At the r²SCAN-D4/SMD//B3LYP-D4 level, the aqueous cleavage of the Zr-N bond of ZrF3-NHZr(OH)3 (a cluster model of the oxidised surface of a nitride of Zr) by HF (3 further explicit waters, etchant at 1 mol/L, a path on which the metal first binds the new group) (remark: this method missed its lab check; the metal has fewer neighbors than in many solids, so may react far more easily than its film; the metal may hold too few waters; ωB97M-V's barriers on metals are below measured ones; forms with a further bridge, which can be much lower, were left out) shows a Gibbs energy barrier at 25 °C (largest rise from the reactants or any minimum reached first) of 56.7 kJ/mol and a log10 of the Eyring rate per bond in s⁻¹ (25 °C, 1 mol/L of etchant) of 2.9.

At the r²SCAN+SOC level, the La-Mg-Rh compound LaMgRh [Pnma, orthorhombic] (r2SCAN-optimized geometry with lattice parameters b < a < c) shows a mean Fermi velocity of 3.43 ×10⁵ m/s.

At the LC-ωPBE-D3(BJ)/SMD//B3LYP-D4 level, the aqueous cleavage of the Si-N bond of Si(OH)3-NHSiH3 (a cluster model of silicon nitride) by water (helped by NH4⁺) (3 further explicit waters, etchant at 1 mol/L, associative path) (remark: this method missed its lab check; ωB97M-V's Si-N barriers are far below those from measured etch rates) shows a Gibbs energy barrier at 25 °C (largest rise from the reactants or any minimum reached first) of 70.0 kJ/mol and a log10 of the Eyring rate per bond in s⁻¹ (25 °C, 1 mol/L of etchant) of 0.5.

According to rev-vdW-DF2 on r²SCAN+rVV10 geometries, single Cs atom on free-standing graphene with a C monovacancy whose 3 edge atoms are substituted by N (remark: the same calculation in r2SCAN+rVV10 missed its lab check) has a binding energy (at its deepest site, against the free atom, positive if bound) of 3.33 eV, an energy relative to the free atom (at the transition state for passing through) of 7.64 eV, an energy relative to an adatom on the pristine sheet (at its deepest site) of -1.80 eV and an energy relative to an adatom on the pristine sheet (at the transition state for passing through) of 9.17 eV.

At the RPBE//r²SCAN+rVV10 level, the ligand transfer O* + BBr3 → O-BBr2* + Br*, which hands Br to a top Al atom (originally bonded to 3 O) on bare α-Al2O3(0001) (1.37 nm² cell) (remark: not checked against measurements) shows an activation barrier (from the adsorbed state) of 0.06 eV, a transition-state energy (relative to the separated reactants) of 0.41 eV, a reverse barrier of 2.70 eV and an overall barrier (largest rise from any state to a later one) of 0.41 eV.

At the ωB97M-V/SMD//B3LYP-D4 level, the aqueous cleavage of the B-N bond of B(OH)2-NHB(NH2)2 (a cluster model of boron nitride) by acid hydrolysis with H3O⁺ (microsolvated by 3 extra waters, 1 mol/L etchant, associative route) (remark: this method missed its lab check) shows an electronic energy of the reactant complex relative to the separated reactants of -83.1 kJ/mol, an electronic energy of the first transition state relative to the separated reactants (B-O forms) of -35.8 kJ/mol, an electronic energy of the first intermediate relative to the separated reactants (adduct) of -65.6 kJ/mol, an electronic energy of the second transition state relative to the separated reactants (H transfer) of -50.3 kJ/mol, an electronic energy of the second intermediate relative to the separated reactants (adduct) of -65.2 kJ/mol and an electronic energy of the third transition state relative to the separated reactants (B-N breaks) of -67.7 kJ/mol.

According to r²SCAN ΔSCF on r²SCAN+rVV10 geometries, a C atom (bonded to O and Co, and to Ir of the surface) of intact adsorbed CoCp(CO)2 on adsorbate-free Ir (111) facet (areal coverage of 0.98 per square nanometer) (remark: its lab check passed, but had no case like this; partly dissociated, with a bond stretched by over 18%; at best metastable, as a reacted form is lower) has a core-level C 1s binding energy (from the Fermi level, calibrated to one measured line) of 285.83 eV.

According to r²SCAN ΔSCF on r²SCAN+rVV10 geometries, a surface O atom (bonded to 3 Ti; accepting an H bond from O; 0.1 Å below the adsorbate-free surface's top heavy atom) beside reacted AlMe2(OiPr) (turned into C5H14AlO (with H from the slab, on O)) on TiN(111), with a full layer of O in the places of the next N, and H on one O in three (coverage 1.08 per nm²) (remark: its lab check passed, but had no case like this; an idealized termination; other products may be lower) has a core-level O 1s binding energy (from the Fermi level, calibrated to one measured line) of 530.48 eV.

According to r2SCAN, a Li_i center in tungsten monocarbide [P-6m2, hexagonal] (remark: not checked against measurements) has a solution energy (against bulk Li) of 2.54 eV.

At the ωB97X-D3(BJ) level, the reactant complex (RC) for the insertion reaction NbF5 + SiCl2 → Nb(SiCl2F)F4 in the gas phase (in the singlet electronic state) shows a Nb-F distance (bond that the reaction breaks) of 2.15 Å, a Nb-F Mayer bond order (bond that the reaction breaks) of 0.31, a Nb-Si distance (bond that the reaction forms) of 3.35 Å, a Nb-Si Mayer bond order (bond that the reaction forms) of 0.04, a Si-F distance (bond that the reaction forms) of 1.78 Å and a Si-F Mayer bond order (bond that the reaction forms) of 0.65.

According to RPBE//rev-vdW-DF2, the dissociation of adsorbed PF3 into adsorbed PF2 and F on Ru(0001) has an activation barrier from the adsorbed reactant of 1.07 eV and an energy of the transition state relative to the gas-phase reactant of -0.14 eV.

According to HSE06 ΔSCF on r²SCAN+rVV10 geometries, an N atom (in C2H6N; bonded to 2 C, and to Si of the surface) of reacted Sn(NMe2)4 (split into C6H18N3Sn (on Si) and C2H6N (on Si)) on dimerized Si(100) (2×1) with a monolayer of H, one on each dimer atom (areal coverage of 0.85 per square nanometer) (remark: not checked against measurements; other products may be lower) has a core-level N 1s binding-energy shift (relative to N bonded to 2 C and Sn in gaseous Sn(NMe2)4) of -0.65 eV.

At the PBE0-D3(BJ)//ωB97X-D3(BJ) level, electron-impact cracking of SnF2I gas to SnFI⁺ + F + 2e⁻ (remark: not checked against measurements) shows a thermochemical threshold energy at 0 K of 12.11 eV.

According to CCSD(T)//ωB97X-D3(BJ), the gas-phase ion-pair formation e⁻ + PH2(SiH3) → PH(SiH3)⁺ (rearranged) + H⁻ + e⁻ (remark: not checked against measurements) has a thermochemical threshold energy at 0 K of 10.46 eV.

At the r²SCAN+rVV10 level, Ni cluster with 3 atoms on Rh(111) (lowest total energy among the structures sampled, no cluster-surface reaction) (remark: this method missed its lab check; the slab's magnetism may be an artefact) shows a binding energy per atom against isolated adatoms (positive if bound) of 0.35 eV, an energy to detach one atom as an isolated adatom of 0.77 eV, an energy per atom relative to the bulk metal of 0.72 eV and a binding energy per atom against free atoms (positive if bound) of 4.13 eV.

According to r²SCAN+rVV10, the reaction NH3(g) → NH2* + H* (dissociative adsorption; NH2 goes to the Ga atom and H to the N atom) at two bonded surface atoms (bare Ga and bare N) on clean Al0.5Ga0.5N(10-10) surface (1.27 nm² simulation cell) (remark: not checked against measurements; one random arrangement of the alloy; the adsorbed state is at another site) has an adsorption energy before reaction (negative if bound) of -1.98 eV.

At the transition-state theory with Eckart tunneling on ωB97M-V//ωB97X-D3(BJ) level, the gas-phase silylation Cu(P(CH3)3)(acac) + SiH4 → Cu(P(CH3)3)(SiH3) + Hacac (Hacac: acetylacetone (enol), acac: acetylacetonate) (remark: not checked against measurements) shows a log10 of the rate constant in cm³ molecule⁻¹ s⁻¹ (100 °C, high-pressure limit) of -29.5, a log10 of the rate constant in cm³ molecule⁻¹ s⁻¹ (200 °C, high-pressure limit) of -26.1, a log10 of the rate constant in cm³ molecule⁻¹ s⁻¹ (300 °C, high-pressure limit) of -23.9 and a log10 of the rate constant in cm³ molecule⁻¹ s⁻¹ (400 °C, high-pressure limit) of -22.3.

According to ωB97M-V//ωB97X-D3(BJ), gaseous Rh(OAc)⁻ (quartet, anion of: (acetato)rhodium) (remark: the doublet is spin-contaminated, so the true gap may differ much; a ground state's spin is unsure) has an electronic energy of the doublet relative to the quartet of 0.01 eV.

According to r²SCAN + T-matrix and Boltzmann transport, a Sb_Ga center in IGZO [R3m, rhombohedral] (ordered structure, neutral charge state, defect concentration 1×10²⁰ cm⁻³) (remark: this method missed its lab check; the real, disordered material conducts heat much less well; rough, as an atom is too loosely held to be harmonic) has a mean phonon-defect scattering rate from the mass change alone (0.5 THz) of 0.0032 ns⁻¹, a mean phonon-defect scattering rate from the mass change alone (1 THz) of 0.053 ns⁻¹, a mean phonon-defect scattering rate from the mass change alone (1.5 THz) of 0.31 ns⁻¹, a mean phonon-defect scattering rate from the mass change alone (2 THz) of 1.1 ns⁻¹, a mean phonon-defect scattering rate from the mass change alone (3 THz) of 2.4 ns⁻¹ and a mean phonon-defect scattering rate from the mass change alone (4 THz) of 23 ns⁻¹.

According to PBE0-D3(BJ), the gas-phase reaction SiH(NMe2)3 → SiH2(NMe2)2 + MeN=CH2 has a magnitude of the transition state's imaginary frequency of 603 cm-1, a C-H distance in the transition state (breaking bond) of 1.868 Å, a Si-N distance in the transition state (breaking bond) of 1.967 Å and a Si-H distance in the transition state (forming bond) of 1.654 Å.

According to rev-vdW-DF2, B_Se defect in a free-standing 1T-PtSe2 monolayer (remark: depends on the cell's size; a lower bound, as the guest's own compounds aren't counted; not checked against measurements) has a formation energy when neutral (Pt-rich, with B from α-B) of 1.70 eV and a formation energy when neutral (Se-rich, with B from α-B) of 2.14 eV.

At the r²SCAN+rVV10 level, the reaction MoO2Cl2 → MoO2Cl* + Cl* on NiAl (110), bare (0.92 nm² periodic slab model) (remark: this method missed its lab check on barriers; a higher saddle may lie on the way) shows a transition-state energy (relative to the separated reactants) of -2.53 eV.

According to HSE06 (relaxed in HSE06), V_O defect in amorphous In-Ga oxide, In/Ga = 3/1 (structure 7, 180 atoms per cell, EF = EC, μ = ½E(O2)) (remark: a learned potential made the glass; not checked against measurements) has a lowest formation energy plus long-range migration barrier (charge +2) of 2.81 eV.

At the PBE0-D3(BJ) level, gaseous AgH shows a dipole moment of 2.90 D, a HOMO energy of -6.82 eV, a computed HOMO-LUMO gap of 4.75 eV, a zero-point energy of 10.5 kJ/mol, a standard entropy at 298 K of 205 J/(mol K) and a harmonic wavenumber of the strongest infrared band of 1761 cm-1.

According to rev-vdW-DF2, an ordered monolayer of the carboxylic acid C11H5F17O2 (R-COOH → RCOO* + ½ H2, R = 1H,1H,2H,2H-perfluorodecyl) on Mo(110) (clean surface) (2.86 × 10¹⁴ molecules/cm², 1 per cell) (remark: not checked against measurements) has a work function of the uncoated surface of 4.85 eV.

According to r²SCAN+rVV10, the reaction Cl* + H* → HCl(g) (recombinative desorption) at neighbouring atoms of two dimers in one row (Si-Cl and Si-H) on otherwise clean Si(001)-(2×1) with one subsurface As atom directly below the reaction site (2.36 nm² simulation cell) has a zero-point correction to the reaction energy (to the separated products) of -0.08 eV.

At the r²SCAN+rVV10 level, 1,3-dimethylimidazol-2-ylidene adsorbed on bare α-MoO3(010) (non-dissociative adsorption, θ = 0.77 nm⁻²) shows a deformation energy of the surface of 2.74 eV, a deformation energy of the adsorbate of 0.22 eV, an interaction energy of the deformed adsorbate and surface of -5.67 eV and a nonlocal dispersion term of the adsorption energy of -0.40 eV.

At the PBEsol level, structurally amorphous Ni3Si (generated by melt quenching) (remark: one sample is partly crystalline; a learned potential made the glass) shows a shortest distance from Si to the nearest Si of 2.45 Å, a shortest distance from Si to the nearest Ni of 2.14 Å and a shortest distance from Ni to the nearest Ni of 2.27 Å.

At the transition-state theory on r²SCAN-D4//PBE0-D3(BJ) level, the gas-phase reaction ZnH(NMe2) → ZnH2 + MeN=CH2 (remark: not checked against measurements) shows a log10 of the high-pressure rate constant in s⁻¹ (200 °C) of -4.1, a log10 of the high-pressure rate constant in s⁻¹ (300 °C) of -1.0 and a log10 of the high-pressure rate constant in s⁻¹ (400 °C) of 1.2.

At the ωB97M-V//ωB97X-D3(BJ) level, gaseous NbF5(OH2) (name: aquapentafluoroniobium) shows a change in the cation's energy on relaxing from the neutral's geometry (the cation is rearranged) of -2.20 eV and a change in the anion's energy on relaxing from the neutral's geometry of -0.94 eV.

According to HSE06 on r²SCAN geometries, an O atom (bonded to 3 Ga; 3.24 Å from the defect) at an O vacancy holding one H (charge -1; as H on metal; the missing O was bonded to 1 In, 1 Ga and 2 Zn; nearest metals Zn at 1.4 Å, Ga at 1.6 Å, Zn at 2.3 Å, In at 2.4 Å and Ga at 3.4 Å) in In-Ga-Zn oxide (amorphous, 1:3:2 metal atomic ratio) (remark: such values missed their lab check; a learned potential made the glass; it may ionize in a larger cell; metals trap two of the electrons, and in HSE06 such forms are almost never as stable as charge +1) has a quadrupole coupling C_Q of ¹⁷O of 5.67 MHz.

According to rev-vdW-DF2//PBE0-D3(BJ), the gas-phase reaction cyclo[CH(CH3)CH2CH2CH2CH2CH2] → cyclo[CH(CH3)CH2CH2CHCHCH2] + H2 (remark: not checked against measurements) has a reaction enthalpy at 298 K of 108.0 kJ/mol.